DFT results

Crystal	Space group	System	Method	Remark	Result	experimental value
Ru3Ni17Y4(0001) surface	P-62m	-	r2SCAN meta-GGA	-	specific surface energy 2.25 J/m2	-
WSn2O5	C2/m	-	DFT (PBEsol)	-	E_f -1.71 eV atom⁻¹	-
AuBi7K24Cl48	P-1	-	HSEsol	-	average volume per atom 31.3 Å³/atom	-
ZnNi10V3(001) surface	C2/m	no spin	r2SCAN meta-GGA	-	specific surface energy 2.11 J/m2	-
Cs2S8O25	P1	-	r2SCAN+rVV10	-	theoretical density 2.82 g/cm³; E_hull (compound itself excluded from the hull) 15 meV/atom; E_coh 4.17 eV atom⁻¹	-
NiAl7	Fm-3m	(100) surface, no spin	r2SCAN meta-GGA	-	specific surface energy 1.07 J/m2	-
Al2CuLiS4	I-4	-	r2SCAN meta-GGA	-	shear modulus of elasticity 31 GPa; tensile modulus 81 GPa	-
Hf2CN4	P-3m1	-	HSE06 hybrid DFT	-	average volume per atom 12.3 Å³/atom	-
Cd13PbLi2Se16	I-42m	-	r2SCAN meta-GGA	-	net spin moment 0.00 μ_B/atom	-
Fe4NdB	P6/mmm	-	r2SCAN meta-GGA	4f moments left out	net spin moment 1.42 μ_B/atom	-
scheelite-type yttrium orthovanadate(001) surface	I41/a	-	r2SCAN+U	-	VBM depth below vacuum 7.56 eV	-
Ti2CeLaBa2N6	P21	-	r2SCAN meta-GGA	the magnetic order is undecided	largest site-resolved magnetic moment 0.89 Bohr magnetons; magnetization 0.06 T; ferromagnetic stabilization energy relative to the lowest competing magnetic order -1 meV per magnetic atom	-
Hg4MgS5	I-4m2	phosphorus-on-sulfur substitution	the study of a defect (r2SCAN+rVV10, against HSE06's band edges, with one trapped carrier's self-interaction removed)	-	mid-gap defect formation energy in the most favourable chemical-potential limit 1.19 eV	-
NiAs-type barium oxide	P63/mmc	-	DFT (PBEsol)	-	net spin moment 0.00 μ_B/atom	-
Rh3FeMn2	P-3m1	-	r2SCAN meta-GGA	-	net spin moment 2.21 μ_B/atom	-
Cd6Te5S(11-20) surface	P3m1	-	r2SCAN+rVV10	-	VBM depth below vacuum 5.59 eV	-
MnSnO4	Pbcn	-	r2SCAN+rVV10	-	largest site-resolved magnetic moment 2.48 Bohr magnetons; magnetization 0.00 T; ferromagnetic stabilization energy relative to the lowest competing magnetic order -13.1 meV per magnetic atom	-
NaLaTi2O6 (sodium lanthanum titanate)	Cmmm	(001) surface	r2SCAN meta-GGA	-	VBM depth below vacuum 5.72 eV	-
Y8O12F2	Cm	-	HSE06 hybrid DFT	-	computed VBM–CBM gap 5.76 eV	-
RbHfReN4	R-3m	(0001) surface	r2SCAN+rVV10	-	VBM depth below vacuum 3.83 eV	-
Tl2WO4 (thallium tungstate)	Pnma	-	r2SCAN meta-GGA	-	theoretical density 7.65 g/cm³; E_coh 5.11 eV atom⁻¹	Tl2WO4 (hexagonal): density 7.854 g/cm³
Li2SiB3	R-3m	-	r2SCAN meta-GGA	-	shear modulus of elasticity 43 GPa; tensile modulus 106 GPa	-
CaTe2O5(110) surface	P42/nbc	-	r2SCAN meta-GGA	-	specific surface energy 0.57 J/m2	-
PdLa2Ge	P21/m	-	r2SCAN meta-GGA	-	net spin moment 0.00 μ_B/atom	-
Y2La2CsTe5	R-3m	-	r2SCAN+rVV10	-	average volume per atom 34.7 Å³/atom	-
Ta2Pt2Cu3O12(201) surface	Pn-3	-	r2SCAN+U	may be polar	specific surface energy 1.69 J/m2	-
Ti3La2O9	P-3c1	-	r2SCAN meta-GGA	-	net spin moment 0.00 μ_B/atom	-
Sc2Ca2O5	Pbam	-	r2SCAN meta-GGA	-	computed VBM–CBM gap 3.80 eV	-
MoSn7Cd8Cu16Te24Se7F	Cm	-	HSE06 hybrid DFT	-	computed VBM–CBM gap 0.44 eV	-
CrLiSiO4	Imma	-	r2SCAN+U	-	average volume per atom 8.9 Å³/atom	-
PdZn2K2O4	Pbam	-	r2SCAN meta-GGA	-	theoretical density 3.77 g/cm³; E_hull (compound itself excluded from the hull) 125 meV/atom; E_coh 3.50 eV atom⁻¹	-
CuHf2C	P63/mmc	-	r2SCAN meta-GGA	-	bulk modulus 153 GPa	-